When the reaction Me-amd* → CH3NC(CH2)NCH3* + H* on Si-terminated CoSi2(111) (Me-amd: N,N'-dimethylacetamidinate) is calculated with harmonic transition-state theory on rev-vdW-DF2 (remark: this method missed its lab check on barriers), the log10 of the forward rate coefficient in s⁻¹ at 200 °C is 4.7, the log10 of the forward rate coefficient in s⁻¹ at 300 °C is 6.0, the log10 of the forward rate coefficient in s⁻¹ at 400 °C is 6.9 and the log10 of the reverse rate coefficient in s⁻¹ per surface site at 300 °C, for unit coverages of the reacting species is 7.7.
We ran HSE06 on r2SCAN geometries on an Al atom inserted into amorphous MgAl₂O₄ (mean over cells' lowest sites) (remark: not checked against measurements; a learned potential made the glass; a charge between them is left out, as it didn't stay on the guest) and found that its trap level Et − Ev (+3/+1) is 4.14 eV.
When Sn-alloyed polar Pca2₁ HfO₂ with Sn on 18.8% of cation sites (stress-free, one quasi-random Hf26Sn6O64 cell) is calculated with r2SCAN+rVV10 (remark: not checked against measurements; uncertain, as one strain is very soft), the B_VRH is 166 GPa and the VRH shear modulus is 107 GPa.
We ran DFT-HSE06 on a regular Si-Si bond with added F near the interface of SiO2 on Si(001) (0.2 Å into the amorphous SiO2 from interface 2) (remark: one site in one model; the passivant doesn't stay bonded at the defect; this method missed its lab check) and found that its (+1/-1) charge transition level above the Si VBM is 0.63 eV.
We ran ωB97M-V//r2SCAN+rVV10 on the reaction FC6H4NH2* → FC6H4NH2 at a full inhibitor layer of FC6H4NH2 (bound by FC6H4NH2 + OH* → C6H5NF* + H2O; 3.6 per nm²) on non-crystalline Al₂O₃ with 7.2 surface OH groups per square nanometer (1.11 nm² cell) (remark: r2SCAN+rVV10 missed its lab check on layers' densities and losses; one patch of a glass that a learned potential made; the slab has a lower form) and found that its ΔE_rxn to the separated products is 1.55 eV.
We ran PBE0-D3(BJ) on r2SCAN+rVV10 geometries on the reaction Si-O + HCl → Si-Cl + H-O of one molecule with one Si-O bond in organosilicate glass (SiCOH) with one methyl group to three Si (modelled as Si30C10O55H30) (at one 1.62 Å bond picked for a low transition state, with the attacked Si bonded to 4 O, and the leaving O to 2 Si at an angle of 122° to the bond) (remark: not checked against measurements; the glass is a bond-switching model) and found that its initial-state energy (molecule next to the bond) referenced to the free gas and the bare glass is -0.42 eV.
We ran ωB97M-V//ωB97X-D3(BJ) on the gas-phase dissociation CuCp(py)⁻ → CuCp⁻ + pyridine (py: pyridine) (remark: not checked against measurements; a structure keeps a stray imaginary mode) and found that its dissociation energy at 0 K is 1.31 eV.
We ran r2SCAN on r2SCAN+rVV10 geometries on one H2 molecule in OSG (SiCOH) with a Si-CH₂-Si to Si-O-Si ratio of 1:3 (Si₃₂C₁₆O₄₈H₃₂ cell) (at one cell's lowest site, centred 2.91 Å from the nearest atom of the undisturbed glass, closest contact H to H 2.79 Å) (remark: not checked against measurements; the glass is a bond-switching model) and found that its solution energy (relative to the free gas, negative if bound) is -0.06 eV.
We ran ωB97M-V//ωB97X-D3(BJ) on the gas-phase dissociative ionization e⁻ + InMe2(NCO) → InMe2⁺ + NCO + 2 e⁻ (remark: not checked against measurements) and found that its thermodynamic threshold energy at 0 K is 9.99 eV.
When the model's 2 Hf atoms bonded to five O in the amorphous HfO2 in a stack of a-HfO₂/ML-MoS₂ is calculated with PBEsol on HSE06+D3(BJ) geometries (remark: atoms' shifts narrowly missed their lab check; one small model of the interface; the frozen core made Hf's shifts 21% too large in test molecules), the mean initial-state ΔBE(Hf 4f) relative to the a-HfO₂ interior average is -0.28 eV, the minimum Hf 4f binding-energy shift in the initial-state approximation, referenced to the mean line inside the amorphous HfO₂ layer is -0.37 eV and the maximum initial-state Hf 4f core-level shift relative to the mean line inside the amorphous HfO₂ is -0.18 eV.
We ran r2SCAN+rVV10 on Zr(NEtMe)4 adsorbed on bare α-quartz SiO2(0001), closed by siloxane bridges (coverage 0.70 per nm², intact) and found that its q_ads (Bader, net) is 0.03 e and its shift in the local vacuum level above the surface upon adsorption is 0.08 eV.
We ran PBEsol + Boltzmann transport on α-Ti₃AlC₂ (remark: the same calculation in r2SCAN missed its lab check) and found that its electron mean free path λ along a at 295 K, from the ρλ product and the phonon-limited resistivity is 12.4 nm, its electron mean free path λ along c at 295 K, from the ρλ product and the phonon-limited resistivity is 10.1 nm, its a-axis electron mean free path at 295 K (current-weighted average) is 13.3 nm and its current-weighted electron mean free path along the c axis at 295 K is 10.8 nm.
We ran PBE0-D3(BJ)/SMD//B3LYP-D4 on the breaking of the Ge-Si bond in a cluster model of SiGe, GeH₃-SiH₃, on reaction with F⁻ in the aqueous phase (3 further explicit waters, etchant at 1 mol/L, direct path with no adduct) (remark: this method missed its lab check) and found that its Gibbs free energy of association of the separated reactants into the reactant complex at 25 °C is 33.6 kJ mol⁻¹, its Gibbs energy of the first intermediate relative to the separated reactants (with the bond broken and a new group on the center, 25 °C) is 163.5 kJ/mol, its relative Gibbs energy ΔG of INT2 (bond cleaved, incoming group bound to the central atom, 25 °C, separated reactants as zero) is 157.6 kJ mol⁻¹, its Gibbs free energy change at 25 °C from the isolated reactants to the third transition state (transfer of hydrogen) is 163.2 kJ mol⁻¹ and its G_rel of the product complex (25 °C, reference: infinitely separated reactants) is 57.7 kJ mol⁻¹.
We ran ωB97M-V//ωB97X-D3(BJ) on the gas-phase dissociation Ru(cod)(CO)⁺ → Ru(cod) + CO⁺ (cod: 1,5-cyclooctadiene) (remark: not checked against measurements) and found that its dissociation energy at 0 K is 9.62 eV.
We ran scalar-relativistic r2SCAN on an isolated pair of neutral As and Pd atoms (lowest electronic state found, positive if the Pd end is positive) and found that its dipole moment at a separation of 0.7 Å is -2.18 D, its dipole moment at a separation of 0.8 Å is -1.85 D, its dipole moment at a separation of 0.9 Å is -0.73 D, its dipole moment at a separation of 1 Å is -1.67 D, its dipole moment at a separation of 1.1 Å is -1.08 D and its dipole moment at a separation of 1.2 Å is -0.52 D.
When the gas-phase dissociation Ti(OMe)3(SMe)⁻ → Ti(OMe)3⁻ + SMe is calculated with ωB97M-V//ωB97X-D3(BJ) (remark: not checked against measurements), the dissociation energy at 0 K is 3.70 eV.
When the gas-phase insertion GeCl4 + SiF2 → GeCl3SiClF2 is calculated with CCSD(T)//ωB97X-D3(BJ), the heat of reaction ΔH at 298 K is -174.9 kJ mol⁻¹.
When the pre-reaction complex in the gas-phase reaction of MoCl₅ with Si(OH)₂(OSiH₃)₂ to give Mo(OSi(OH)(OSiH₃)₂)Cl₄ and HCl (doublet; second reactant: a molecular model of a geminal silanol; surface modeled: silica) is calculated with ωB97X-D3(BJ), the d(Mo–Cl) for the bond broken by the reaction is 2.29 Å, the Mayer bond order of the Mo–Cl bond broken in the reaction is 1.12, the d(H–O) for the bond broken by the reaction is 0.97 Å, the Mayer bond order of the H–O bond broken in the reaction is 0.90, the Mo-O bond distance (bond that forms during the reaction) is 2.23 Å and the Mayer bond order of the new Mo–O bond made by the reaction is 0.30.
When one N atom in place of Si at a (4,4) stacking fault (quadruple Shockley type) on the (0001) plane of SiC (space group P6₃mc) (4H polytype, Zhdanov numbers counted towards the Si face, charge +1, relative to its cubic site in the bulk on the polar fault's lower-energy side) is calculated with HSE06 on r2SCAN geometries (VASP) (remark: not checked against measurements; uncertain by about 0.01 eV from the potential step across the fault), the site energy E_site in hexagonal (ABA) stacking at a distance of 0.9 Å from the central plane of the fault in the anion-face direction is 0.186 eV and the segregation energy in a cubic-stacked layer 1.6 Å from the fault centre towards the cation face is 0.106 eV.
We ran DFT-r2SCAN on wurtzite AlN with Zn on 8.33% of the cation sites and Sn on 8.33% of the cation sites (stress-free, one quasi-random Al40Zn4Sn4N48 cell) (remark: not checked against measurements) and found that its lattice constant a is 3.153 Å and its cell parameter c is 5.058 Å.
When thermal ALD of iridium on Ir(111) with IrH(CO)₄ as the precursor, followed by O₂ and then NH₃ (doses: 10 Pa for 2 s then 100 Pa for 10 s then 100 Pa for 10 s, with 5 s purges) is calculated with a mean-field microkinetic model on RPBE//rev-vdW-DF2 (worse than guessing on published processes) (remark: this model missed its lab check; the model has no sink for the precursor's carbon, so any that stays limits growth; unlimited, CVD-like growth from an endless supply of gas), the net Ir deposition per ALD cycle at 200 °C is 1500 atoms/nm², the net Ir deposition per ALD cycle at 300 °C is 120000 atoms/nm² and the net Ir deposition per ALD cycle at 400 °C is 75000 atoms/nm².
We ran ωB97X-D3(BJ) on the gas-phase ligand exchange Rh(acac)(cod) + BH3 → RhH(cod) + BH2OC(CH3)(CHC(CH3)(O)) (acac: acetylacetonate, cod: 1,5-cyclooctadiene) and found that its entropy of reaction at 298 K and 1 bar is 36.4 J/(mol K) and its ΣZPE(products) − ΣZPE(reactants) is 10.1 kJ mol⁻¹.
We ran ωB97M-V//r2SCAN+rVV10 on the reaction H* → H(g) (desorption of a radical) at a surface Ga atom on H-terminated GaN(0001) (H on three top atoms in four, 1.05 nm² cell) (remark: not checked against measurements) and found that its reaction energy for desorption is 3.74 eV.
We ran PBEsol on r2SCAN geometries on one extra Bi atom in organosilicate glass (SiCOH) with a 1:1 methyl:Si ratio (mean over cells' lowest sites) (remark: not checked against measurements; the glass is a bond-switching model) and found that its trap level Et − Ev (+2/+1) is 0.41 eV, its trap level Et − Ev (+1/0) is 2.35 eV and its trap level Et − Ev (0/-1) is 3.95 eV.